Calculated properties

At the PBE level, Ga incorporated on the Ge sublattice in rhombohedral ordered Si0.875Ge0.125 in R3 (1 in every 4 substituted) shows an average DOS within approximately ±0.4 eV of the Fermi level of 0.132 states/eV per atom.

At the PBEsol level, a neutral Te vacancy (3-fold site) in monoclinic AuBiTe4 in P2/m (24 atoms per supercell) shows an average DOS within approximately ±0.4 eV of the Fermi level of 0.418 states/eV per atom.

According to GFN1-xTB (tight binding), a substitutional Sn impurity (site 1 of 2) in R8 germanium (dopant: Sn, 6.25%) has an average DOS within approximately ±0.4 eV of the Fermi level of 0.210 states/eV per atom.

At the PBEsol level, monoclinic AlGaB3N2P3 in Cm shows an average DOS within approximately ±0.4 eV of the Fermi level of 0.126 states/eV per atom.

At the LDA level, Zr incorporated on the Hf sublattice in monoclinic HfTi2NbN4 in C2/m (dopant: Zr, 16.7%) shows an average DOS within approximately ±0.4 eV of the Fermi level of 0.392 states/eV per atom.

According to PBE, Hg incorporated on the Al sublattice (site 1 of 4) in monoclinic Ti2NbAl9 in C2/m (1 in every 18 substituted) (remark: doubtful: it relaxed to a cell whose proportions differ from the given one's by over 8%) has an average DOS within approximately ±0.4 eV of the Fermi level of 0.426 states/eV per atom.

At the r2SCAN+rVV10 level, Mo substituting for Pd in PdTe2 in P-3m1 (under -1% of biaxial strain in the (0001) plane, 25% Mo) shows an average DOS within approximately ±0.4 eV of the Fermi level of 0.546 states/eV per atom.

According to LDA, trigonal MoAlSi in P3212 has an average DOS within approximately ±0.4 eV of the Fermi level of 0.443 states/eV per atom.